Calculated properties

Q: What does r²SCAN with a full core hole give for an O atom (neighbours Ga at 1.84 Å (which has 4 O), Ga at 1.89 Å (5 O), Ga at 2.22 Å (5 O); 3.43 Å from the defect) at an O vacancy (charge 0; the missing O was bonded to 3 Ga; nearest metals Ga at 1.5 Å, Ga at 1.6 Å, Ga at 2.6 Å, Ga at 3.5 Å and Zn at 3.5 Å) in amorphous In-Ga-Zn-O (In:Ga:Zn = 1:4:1) (broadening of 1 eV, energy axis shifted so the ZnO peak matches experiment) (remark: not checked against measurements; a learned potential made the glass)?
A: The maximum cross-section σ_max of the 1st of 4 O K-edge absorption peaks is 0.98 Mb, the X-ray absorption cross-section σ at the 2nd of 4 O K-edge peaks is 0.85 Mb, the oxygen K-edge X-ray absorption cross section at peak 3 of 4 is 0.84 Mb and the peak absorption cross section σ_peak at the oxygen K edge (4th peak out of 4) is 0.40 Mb.